Simulation summary

Ga4MgNa [Immm], H interstitial defect (H_{i}) / r²SCAN / binding energy of one added H atom: -0.23 eV / volume that one added H atom takes up: 6.2 Å³ / change of the cell's net moment with one H atom added: 0.00 μB
Zn8Pd3La3 [Immm] / r²SCAN / volume: 19 Å³ per atom
Ti3GeO8 [P2/m] / r²SCAN / volume: 10 Å³ per atom
NiSrF6 [R-3m] / r2SCAN+U / shear modulus: 30 GPa / Young's modulus: 77 GPa
AlBa2Si [Amm2], (001) facet / r²SCAN / surface energy: 0.3 J/m²
BiCdAs [C2/m] / r2SCAN+rVV10 / volume: 26 Å³ per atom
TaSc4N5 [Immm] / r²SCAN / volume: 11 Å³ per atom
Ta2La2SrN6 [I4/mmm] / r²SCAN / volume: 15 Å³ per atom
AgCu4La [Cmmm] / r²SCAN / energy of formation: -0.1 eV per atom
Hf4Co2In3Ga2 [P2/m], (001) surface / r²SCAN / work function: 4.2 eV
In9Ni2K [P6/mmm] / r2SCAN+rVV10 / bulk modulus: 55 GPa
Ni2ZrSi2 [I4/mmm] / PBEsol / calculated band gap: 0.0 eV
Zr3Th2Si4 [P41212] / r²SCAN / net moment: 0.0 μB per atom
YSb3Te6 [P21/m] / r2SCAN+rVV10 / bulk modulus: 29 GPa
InCuLa [P-62m] / r²SCAN / net moment: 0.0 μB per atom
Cd4HgTe5 [I-4] / r2SCAN+rVV10 / net moment: 0.0 μB per atom
NaCuIn2Te4 [I-4] / DD-r2SCANH with spin-orbit coupling / excess of the least direct gap over the band gap by DD-r2SCANH: 0.00 eV
SrSiO3 [Pm-3m] / HSE06 / calculated least direct gap: 5.41 eV
Bi8PdSr4 [Pmm2] / r2SCAN+rVV10 / volume: 32 Å³ per atom
LiGeTe2 [P-1] / r²SCAN / density: 4.73 g/cm³ / energy above competing phases: -15 meV/atom / cohesive energy: 2.99 eV/atom [observed: LiGeTe2 (triclinic): density = 4.9 g/cm³ (X-ray density)]
NiCaBN [P4/nmm] / PBEsol / density: 4.48 g/cm³ / energy above competing phases: -83 meV/atom / states at Fermi level: 0.13 per eV per atom [observed: density = 4.309 g/cm³ (tetragonal, from X-ray cell)]
Cu4TiS4 [I-42m] / r²SCAN / energy of the cheapest swap of two unlike atoms: 2.06 eV
Co3Mn4 [R-3], (3-2-12) facet / r²SCAN / adsorption energy of F by r2SCAN: -1.427 eV
HgAg2GeSeS3 [Pc] / r²SCAN / density: 5.76 g/cm³ / energy above competing phases: 9 meV/atom / cohesive energy: 2.97 eV/atom
Sc3AsSe2 [Immm] / r2SCAN+rVV10 (remark: 91% if the elements aren't told apart) / share of the equilibrium shape on its main form of face: 57 %
AlMgLa3S7 [P63] / DD-r2SCANH with spin-orbit coupling / calculated band gap: 3.8 eV
DyKTe2 [R-3m], (10-14) facet / HSE06, as a correction to r2SCAN (remark: 4f levels left out) / electron affinity by HSE06: 2.93 eV / ionisation energy by HSE06 at the most stable face: 4.90 eV
CrOF [Pmmn], scheme: MBD-FI, parts: layers / HSE06+TS (on r2SCAN+U+rVV10's structures) / exfoliation energy in HSE06+TS: 40.22 meV/Å²
TaHfN [P4/nmm], F interstitial defect (F_{i}) / PBEsol / binding energy of one added F atom: 0.43 eV / volume that one added F atom takes up: 6.1 Å³ / change of the cell's net moment with one F atom added: 0.00 μB
YGe64 [P-43m], interstitial N / r²SCAN (remark: with the framework broken) / binding energy of one added N atom: 0.12 eV
Cu4TeS3 [P3m1] / r²SCAN / volume: 19 Å³ per atom
Pt6MnZr [P4/mmm] / r²SCAN (remark: the magnetic order is undecided) / net moment: 0.6 μB per atom